| formula | symmetry | theory | mean interatomic distance between lanthanum and its 3 nearest neighbouring atoms [Å] |
|---|---|---|---|
| LaLu3Se4F4 | #44 | HSE06 | 2.437 |